crystal; symmetry; method; result
LiMgMoF6; P-31c; r²SCAN+U; "Li–F nearest-neighbor distance 2.01 angstrom; Mg–F nearest-neighbor distance 2.01 angstrom; Mo–F nearest-neighbor distance 2.07 angstrom"
Eu₂Pt₄AlSi₃; P4̄m2, no. 115; r²SCAN; "Pt–Si nearest-neighbor distance 2.41 angstrom; Pt–Al nearest-neighbor distance 2.50 angstrom; Eu–Pt nearest-neighbor distance 3.22 angstrom"
EuNiF₅; C2/c, no. 15; r²SCAN+U; "Ni–F nearest-neighbor distance 1.96 angstrom; Eu–F nearest-neighbor distance 2.17 angstrom"
Ca₃Mg₇Au₄; C2/m, no. 12; r²SCAN; "Mg–Au nearest-neighbor distance 2.73 angstrom; Ca–Au nearest-neighbor distance 3.14 angstrom"
UNpMnFe; F-43m; r²SCAN; "Np–Fe nearest-neighbor distance 2.77 angstrom; U–Mn nearest-neighbor distance 2.77 angstrom; U–Np nearest-neighbor distance 2.77 angstrom"
BaAu₄In₂; I4/mmm, no. 139; r²SCAN; "shortest Au–Au distance 2.80 angstrom; shortest In–In distance 2.95 angstrom; Ba–Au nearest-neighbor distance 3.19 angstrom"
AuNb₂Te₄; C2/m, no. 12; r²SCAN+rVV10; "Au–Te nearest-neighbor distance 2.72 angstrom; Nb–Te nearest-neighbor distance 2.76 angstrom"
Cs₂BeTiS₄; Fddd, no. 70; r²SCAN+rVV10; "Be–S nearest-neighbor distance 2.15 angstrom; Ti–S nearest-neighbor distance 2.24 angstrom; Cs–S nearest-neighbor distance 3.53 angstrom"
RbTlCdCl₆; P312, no. 149; r²SCAN+rVV10; "Tl–Cl nearest-neighbor distance 2.61 angstrom; Cd–Cl nearest-neighbor distance 2.63 angstrom; Rb–Cl nearest-neighbor distance 3.23 angstrom"
Sr₂BiRuO₆; P2₁/c, no. 14; r²SCAN; "Ru–O nearest-neighbor distance 1.97 angstrom; Bi–O nearest-neighbor distance 2.31 angstrom; Sr–O nearest-neighbor distance 2.50 angstrom"
Sr₂RuCu₃Ge₄; P4̄m2, no. 115; r²SCAN; "Cu–Ge nearest-neighbor distance 2.47 angstrom; Ru–Ge nearest-neighbor distance 2.47 angstrom; Sr–Cu nearest-neighbor distance 3.22 angstrom"
La₂Au₄Zn₅; Fmmm, no. 69; r²SCAN; "Au–Zn nearest-neighbor distance 2.60 angstrom; La–Au nearest-neighbor distance 3.15 angstrom"
lanthanum vanadite (LaVO₃); Imma, no. 74; r²SCAN+U; "V–O nearest-neighbor distance 1.98 angstrom; La–O nearest-neighbor distance 2.36 angstrom"
Y2Ni4GeP3; P4mm; r²SCAN; "Ni–P nearest-neighbor distance 2.23 angstrom; Ni–Ge nearest-neighbor distance 2.34 angstrom; Y–P nearest-neighbor distance 2.98 angstrom"
Y2Mg; Cmcm; r²SCAN; Y–Mg nearest-neighbor distance 3.29 angstrom
SrGa₂Ge₂; Pnma, no. 62; r²SCAN; "Ga–Ge nearest-neighbor distance 2.47 angstrom; Sr–Ge nearest-neighbor distance 3.28 angstrom"
TiMoNi₁₄; P4/mmm, no. 123; r²SCAN; "shortest Ni–Ni distance 2.47 angstrom; Mo–Ni nearest-neighbor distance 2.50 angstrom; Ti–Ni nearest-neighbor distance 2.50 angstrom"
Y₂InN; R3̄m, no. 166; r²SCAN; "Y–N nearest-neighbor distance 2.44 angstrom; Y–In nearest-neighbor distance 3.29 angstrom"
Tl₂EuP₂S₇; P1̄, no. 2; r²SCAN+rVV10; "P–S nearest-neighbor distance 2.01 angstrom; Eu–S nearest-neighbor distance 2.88 angstrom; Tl–S nearest-neighbor distance 3.17 angstrom"
Rb2BaZn3F12; R-3m; r²SCAN; "Zn–F nearest-neighbor distance 1.87 angstrom; Ba–F nearest-neighbor distance 2.69 angstrom; Rb–F nearest-neighbor distance 2.74 angstrom"
FrRbS₂; Imm2, no. 44; r²SCAN+rVV10; "shortest S–S distance 2.12 angstrom; Rb–S nearest-neighbor distance 3.35 angstrom; Fr–S nearest-neighbor distance 3.42 angstrom"
Rb₃La₂PuSe₆; C2/m, no. 12; r²SCAN+rVV10; "Pu–Se nearest-neighbor distance 2.96 angstrom; La–Se nearest-neighbor distance 3.02 angstrom; Rb–Se nearest-neighbor distance 3.43 angstrom"
Ti4TaFe5; P4/mmm; r²SCAN; "Ti–Fe nearest-neighbor distance 2.55 angstrom; Ta–Fe nearest-neighbor distance 2.62 angstrom"
C22H28N2O4; P-1; r²SCAN+rVV10; "H–O nearest-neighbor distance 1.03 angstrom; C–H nearest-neighbor distance 1.08 angstrom; C–N nearest-neighbor distance 1.28 angstrom; C–O nearest-neighbor distance 1.34 angstrom; shortest C–C distance 1.38 angstrom"
Ba₂MgPtAu; P4/nmm, no. 129; r²SCAN; "Mg–Au nearest-neighbor distance 2.77 angstrom; Ba–Pt nearest-neighbor distance 3.04 angstrom"
CsRbReO₄; I4̄, no. 82; r²SCAN+rVV10; "Re–O nearest-neighbor distance 1.78 angstrom; Rb–O nearest-neighbor distance 2.77 angstrom; Cs–O nearest-neighbor distance 2.97 angstrom"
Mg6Au5; Immm; r²SCAN; Mg–Au nearest-neighbor distance 2.77 angstrom
Ta2Mo5; R-3m; r²SCAN; "shortest Mo–Mo distance 2.66 angstrom; Ta–Mo nearest-neighbor distance 2.76 angstrom"
PdPtZn₂; P4/mmm, no. 123; r²SCAN; "Pd–Zn nearest-neighbor distance 2.65 angstrom; Pt–Zn nearest-neighbor distance 2.65 angstrom"
Y₄GaGeN; Cmcm, no. 63; r²SCAN; "Y–N nearest-neighbor distance 2.29 angstrom; Y–Ga nearest-neighbor distance 2.97 angstrom; Y–Ge nearest-neighbor distance 2.98 angstrom"
ScInSnBr₆; P312, no. 149; r²SCAN+rVV10; "Sc–Br nearest-neighbor distance 2.66 angstrom; Sn–Br nearest-neighbor distance 2.95 angstrom; In–Br nearest-neighbor distance 3.22 angstrom"
Ba2Zn6Ga3; P-62m; r²SCAN; "shortest Zn–Zn distance 2.52 angstrom; Zn–Ga nearest-neighbor distance 2.54 angstrom; Ba–Ga nearest-neighbor distance 3.38 angstrom"